Computed values

r2SCAN predicts that Ta₃Cr in Immm has a colour parameter L* of 78, a redness (a*) of 1, a CIELAB b* of -2 and a chroma C* of 2.
r2SCAN predicts that SrAu2ZnGe in Imm2 has a colour parameter L* of 84, a redness (a*) of -4, a CIELAB b* of 2 and a chroma C* of 4.
r2SCAN predicts that SrPd₃S₄ in Pm-3n has a colour parameter L* of 70, a redness (a*) of 0.00, a CIELAB b* of -1 and a chroma C* of 1.
r2SCAN gives Sc₇In in Fm-3m a colour parameter L* of 77, a redness (a*) of 3, a CIELAB b* of 10 and a chroma C* of 10.